DFT results

substrate-free HfO2 film with a thickness of 5 cation layers, cut parallel to the (111) plane of the polar Pca21 crystal, polarization along c, 2 F⁻ adsorbed on the positive surface and 2 O replaced by F on the negative surface per 45 Å² cell by LDA on r²SCAN+rVV10 geometries (remark: not checked against measurements) => energy of the parent bulk crystal relative to the bulk monoclinic (P21/c) phase 48.6 meV per cation, difference in vacuum energy level, positively poled face minus negatively poled face 0.04 eV
substrate-free ZrO2 film with a thickness of 3 cation layers, cut parallel to the (111) plane of the polar Pca21 crystal, P ∥ c, 4 H2O(ads) per face, 46 Å² cell by HSE06 on r²SCAN+rVV10 geometries (remark: not checked against measurements) => energy of the parent bulk crystal relative to the bulk monoclinic (P21/c) phase 62.7 meV per cation
a free-standing (100) film of 4 cation layers cut from tetragonal (P42/nmc) Hf0.5Zr0.5O2, indexed on a 3.6 × 3.6 × 5.2 Å cell, Hf and Zr in alternate planes, bare by r²SCAN on r²SCAN+rVV10 geometries (remark: not checked against measurements) => energy of the parent bulk crystal relative to the bulk monoclinic (P21/c) phase 113.7 meV per cation